compound & space group & system & functional & remark & result & measured \\
\hline
pristine (001) facet of C54-type TiSi2 & - & F atom (bonded to C; F-C 1.34 Å; one of 2 alike) of intact adsorbed hexafluoroacetylacetone (enol), coverage 0.64 per nm² & RPBE ΔSCF on r2SCAN+rVV10 geometries & its lab check passed, but had no case like this; the thin slab distorts; the surface is metastable, as it has a lower form & Fermi-referenced F 1s XPS binding energy calibrated to a single measured peak 688.62 eV & - \\
a-InGaZnO4 & - & In atom (bonded to 6 O; 3.53 Å from the defect) at an O vacancy (charge 0; the missing O was bonded to 1 In, 1 Ga and 1 Zn; nearest metals In at 1.8 Å, Zn at 1.9 Å, Ga at 2.3 Å, In at 2.9 Å and In at 3.5 Å) & HSE06 on r2SCAN geometries & such values missed their lab check, which had only other elements; a learned potential made the glass & ¹¹⁵In C_Q 122 MHz & - \\
clean TiN(100) & - & tricarbonyl(trimethylenemethane)ruthenium adsorbed on a full inhibitor layer of hexanethiol (bound by HexSH → C6H13S* + ½ H2; 5.6 per nm²), 1.78 nm² cell, gas at 10 Pa & transition-state theory on r2SCAN+rVV10 & not checked against measurements; its electronic state is in doubt; with estimated vibrations & log10 of the equilibrium fractional coverage by the intact molecule at 250 °C, ignoring reactions -11.6 & - \\
one HF molecule on free-standing monolayer h-BN with a triangular nine-atom hole (six B and three N) whose 9 rim atoms each carry one H & - & - & HSE06-D3(BJ) on r2SCAN+rVV10 geometries & r2SCAN+rVV10 missed its lab check on the few such cases measured; a lower path may be missing; partly strain, at r2SCAN+rVV10's lattice constant; only a gas that has settled in a well meets a barrier & ETS − E_sheet − E_gas for permeation -0.113 eV & - \\
adsorbate-free Cu(111) surface & - & ordered monolayer of the thiol C12H23F3S (R-SH → RS* + ½ H2, R = 12,12,12-trifluorododecyl), 4.55 molecules per nm², 1 per cell & BEEF-vdW on rev-vdW-DF2 geometries & this kind of calculation missed its lab check; without the metal adatoms that real thiolates bind; such changes were mostly too negative & overlayer-induced change in work function ΔW 0.27 eV & - \\
electron-impact fragmentation of CHClI2 gas into the cation CClI2⁺ and the atomic anion H⁻ & - & - & B2GP-PLYP-D3(BJ)//ωB97X-D3(BJ) & not checked against measurements & thermochemical threshold at 0 K 10.82 eV & - \\
amorphous multicomponent oxide with In, Ga and Zn cations in a mole ratio of 1:3:6 & - & O vacancy (charge +1; the missing O was bonded to 1 In, 1 Ga and 2 Zn; nearest metals Ga at 1.8 Å, In at 2.0 Å, Zn at 2.1 Å, Zn at 2.1 Å and Zn at 3.5 Å) & HSE06 on r2SCAN geometries & not checked against measurements; a learned potential made the glass; this form is never the stable one in HSE06 & overall ESR hyperfine broadening from In, Ga and H nuclei (standard deviation σ) 80.7 mT; second-moment width √M2 of the full In, Ga and H ESR hyperfine envelope omitting the nucleus with the largest share of M2 31.3 mT; spin PR (fraction of the ~150-atom supercell) 0.040 & - \\
CuAu-ordered GaAlAs2 & P-4m2 & interstitial Si, an ordered alloy, with the pure elements as reservoirs & HSE06 & a lower state may be missing; the guest may have taken a host atom's site; not checked against measurements & defect formation energy of the +4 charge state for EF at the valence band edge 1.73 eV & - \\
wurtzite GaN & P63mc & interstitial W, net spin 2 μB at charge +2 and 1 μB at charge +1, in a metastable form at charge +2 & DD-r2SCAN & the carrier changes its orbital on the way; such barriers missed their lab check, and real ones can be far lower & classical activation energy for electron capture at charge +2, from the CC diagram 0.27 eV; Marcus-theory energy barrier to electron capture, initial charge +2 0.01 eV & - \\
orthorhombic barium aluminum silicide BaAl2Si2 & Pnma, #62 & r2SCAN structure, axes b < a < c & LAK & its Fermi surface is small, so slight doping could change this greatly & G/A (ballistic) across (111) 0.0240 ×10¹⁵ S/m² & - \\
the reaction Rh(MeCp)(chd)* → Rh(MeCp)* + chd* on Rh(211) & - & chd: 1,3-cyclohexadiene & RPBE//rev-vdW-DF2 & DFT didn't follow the whole path & energy barrier for the surface reaction from the adsorbed initial state 0.03 eV; apparent activation energy relative to the gas-phase reactant -0.05 eV & - \\
hcp Ru & P63/mmc & Mn on Ru's site next to a vacancy of Ru, in the lowest form on its migration path & RPBE & a rival form or path lies close; the same calculation in PBEsol missed its lab check & lowest eigenvalue of the elastic dipole tensor (positive for lattice expansion) -10.2 eV; middle principal value of the elastic dipole tensor Pij (positive = expands the crystal) -9.6 eV; largest principal value of the elastic dipole tensor (positive for lattice expansion) -7.6 eV & - \\
substrate-free HfO2 film with a thickness of 8 cation layers, cut parallel to the (101) plane of the polar Pca21 crystal & - & polar axis c, with 1 × (O²⁻ added on the positive face and O²⁻ taken off on the negative face) per 36 Å² cell & HSE06 on r2SCAN+rVV10 geometries & not checked against measurements; the k-mesh can miss a band edge & bulk-referenced electron affinity (positive polarization face) 1.41 eV; depth of the bulk conduction band minimum below the vacuum level of the negative polar face -0.01 eV & - \\
hexagonal bismuth tantalum sulfide Bi2Ta3S6 & P6_3/mcm, #193 & r2SCAN structure & HSE06 + Boltzmann transport with a constant relaxation time & the same calculation in r2SCAN missed its lab check on Hall coefficients for a constant mean free path & ordinary Hall effect (OHE) coefficient in a weak a-axis magnetic field at 295 K (negative for electrons) 11.1 ×10⁻¹⁰ m³/C; low-field ordinary RH (295 K, H ∥ c) 43.2 ×10⁻¹⁰ m³/C; direction-averaged ordinary low-field Hall coefficient RH at 295 K (negative for electrons) 21.8 ×10⁻¹⁰ m³/C & - \\
overlayer of CH3 on Si-terminated NiSi2(111) & - & 1.15 nm² cell & r2SCAN+rVV10//rev-vdW-DF2 & not checked against measurements & adsorption energy per adsorbate averaged over the adlayer, 0.9 per square nanometre, negative if bound -2.71 eV; adsorption energy per adsorbate averaged over the adlayer, 3.5 per square nanometre, negative if bound -2.61 eV; adsorption energy per adsorbate averaged over the adlayer, 5.2 per square nanometre, negative if bound -2.55 eV; adsorption energy per adsorbate averaged over the adlayer, 7.8 per square nanometre, negative if bound -2.51 eV & - \\
4H-carborundum & - & vanadium dopant on a Si site complexed with a Cl dopant on a C site, 4H polytype, charge -1, Cs symmetry, atom: the defect's Cl, with 3 Si and 1 V as neighbours & PBEsol at r2SCAN's lattice & - & highest single-atom vibrational wavenumber with all other atoms frozen 284 cm⁻¹ & - \\
cubic molybdenum & Im-3m, #229 & random distribution of P on the Mo sublattice, 6.0 per 100 lattice sites, atoms at rest, averaged over directions & r2SCAN + Kubo-Greenwood on PBEsol geometries & not checked against measurements & residual (zero-temperature) resistivity 45.1 μΩ-cm; specific residual resistivity of the defects ρ0/c 7.5 μΩ cm per % of sites & - \\
isolated Sc⁰–Fe⁰ atom pair & - & lowest electronic state found, relative to the separate atoms & scalar-relativistic r2SCAN & not checked against measurements & interaction energy ΔE_int at 1.1 Å 28.68 eV; interaction energy ΔE_int at 1.2 Å 14.78 eV; interaction energy ΔE_int at 1.3 Å 6.592 eV; interaction energy ΔE_int at 1.4 Å 2.088 eV; interaction energy ΔE_int at 1.5 Å -0.125 eV; interaction energy ΔE_int at 1.6 Å -1.319 eV & - \\
cubic calcium difluoride & Fm-3m, #225 & N_F center & HSE06 & a charge may not be stable; the carriers may be the host's own; a further charge may be stable & most positive stable charge 4 e & - \\
dissociation of MoH2* into MoH* and H* on Si-terminated hexagonal MoSi2(10-11) & - & - & RPBE//rev-vdW-DF2 & this method puts whole depositions too far uphill; the surface itself rearranges; an adsorbed atom has sunk below the surface & energy change of the surface reaction, each species adsorbed on its own -0.14 eV & - \\
reaction Cu(acac)2* → Cu(CH3C(O)CHC(CH2)O)(acac)* + H* on Al-terminated θ-CuAl2(001) & - & acac: acetylacetonate & harmonic transition-state theory on r2SCAN+rVV10//rev-vdW-DF2 & the same calculation in rev-vdW-DF2 missed its lab check on barriers; it probably has a faster way to split & base-10 logarithm of the reactive sticking coefficient at 300 °C 0.0 & - \\
NbSi2 & P6422 & (11-21) surface, outer planes as cut: NbSi2/Si/NbSi/Si at depths of 0.0/0.3/0.4/1.8 Å & rev-vdW-DF2 & not checked against measurements & γ_surf 2.7 J m⁻² & - \\
beta-trisilicon tetranitride & - & v_N–Ti_Si pair, charge -2, spin 1/2, on the N site with 3 Si at a mean 1.74 Å, about Cs symmetry, nucleus: Ti with 3 N at 2.00 to 2.02 Å, part of the defect and with the most spin & DD-PBE0 on HSE06 geometries & transition-metal guests' couplings missed their lab check; much of the isotropic part may be the PAW potential's error; the orbital term is left out, and may be large & isotropic HFCC of titanium-47 27.4 MHz & - \\
isolated S⁰–Te⁰ atom pair & - & lowest electronic state found, head-on collision, by centre-of-mass energy & scalar-relativistic r2SCAN & not checked against measurements & minimum internuclear distance at a collision energy of 1 eV 1.769 Å; minimum internuclear distance at a collision energy of 3 eV 1.709 Å; minimum internuclear distance at a collision energy of 10 eV 1.575 Å; minimum internuclear distance at a collision energy of 30 eV 1.378 Å; minimum internuclear distance at a collision energy of 100 eV 1.092 Å; minimum internuclear distance at a collision energy of 300 eV 0.824 Å & - \\
W(110) (clean surface) & - & bis(diethylamino)silane adsorbed on a full inhibitor layer of aniline (bound by aniline → C6H6N* + ½ H2; 2.0 per nm²), less one molecule per cell,, 1.48 nm² cell & transition-state theory on r2SCAN+rVV10 & not checked against measurements; with estimated vibrations & molecular desorption activation energy from the local Arrhenius slope at 250 °C 4.12 eV; log10 of the frequency factor for molecular desorption in s⁻¹ at 250 °C 20.5; log10 of the rate constant for non-dissociative desorption in s⁻¹ at 150 °C -28.7; log10 of the rate constant for non-dissociative desorption in s⁻¹ at 250 °C -19.3; log10 of the rate constant for non-dissociative desorption in s⁻¹ at 350 °C -12.9 & - \\
gas-phase silylation reaction WO2Cl2 + Si2H6 → WO2(SiH3)Cl + SiH3Cl & - & - & PW6B95-D3(BJ)//ωB97X-D3(BJ) & not checked against measurements & enthalpy of reaction at 298 K 28.0 kJ/mol & - \\
zinc-blende ZnSe & F-43m & As on Zn's site & HSE06 & the host's gap may be too narrow & trap level Et − Ev (+/0) 1.68 eV; trap depth Ec − Et (+/0) 0.74 eV; trap level Et − Ev (0/-) 2.17 eV; trap depth Ec − Et (0/-) 0.25 eV & ZnSe (F-43m): defect level above the valence band 110 meV, or 0.11 eV (for As, acceptor, approximate value), defect level above the valence band 110 meV (for As, acceptor) \\
bimolecular gas-phase addition step CH3OH + WOF4 → W(CH3O)(OH)F4 & - & - & PW6B95-D3(BJ)//ωB97X-D3(BJ) (ωB97X-V for some structures) & not checked against measurements & activation enthalpy at 298 K relative to the separated reactants on the singlet surface 44.2 kJ/mol & - \\
pristine Si(100) in the p(2×2) asymmetric-dimer structure & - & band of the rock of CH3 bonded to Si (the highest in wavenumber of 3 such; 3 modes per cell) at the reacting site after the step SiMe3(NMe2) → SiMe3* + NMe2*, 1.2 nm² cell & PBEsol & not checked against measurements; the product may have lower forms; rough, from few k-points & IR band intensity per simulation cell (sum over both field directions parallel to the surface) 480 km/mol & - \\
monoclinic (P21/c) HfO2 with La on 6.25% of the cation sites and Ta on 6.25% of the cation sites & - & stress-free, one quasi-random Hf28La2Ta2O64 cell & r2SCAN+rVV10 & - & effective number of nearest neighbors of La 6.7; average bond distance of La to its bonded neighbors 2.348 Å; effective number of nearest neighbors of Hf 6.7; average bond distance of Hf to its bonded neighbors 2.129 Å; effective number of nearest neighbors of Ta 6.5; average bond distance of Ta to its bonded neighbors 2.044 Å & - \\
isolated S⁰–Zn⁰ atom pair & - & lowest electronic state found, head-on collision, by centre-of-mass energy & scalar-relativistic CCSD(T) & not checked against measurements & minimum internuclear distance at a collision energy of 1000 eV 0.4881 Å; minimum internuclear distance at a collision energy of 3000 eV 0.3251 Å & - \\
Gd-doped tetragonal (P42/nmc) ZrO2 with Gd on 6.25% of cation sites and compensating vacancies on 1.56% of O sites & - & clamped to the polar phase's (001) plane at -2% biaxial strain, in its own lowest orientation, one quasi-random Zr30Gd2O63 cell & r2SCAN+rVV10 & - & ⟨Z*⟩ of Gd 4.08 e; ⟨Z*⟩ of Zr 5.44 e; ⟨Z*⟩ of O -2.72 e & - \\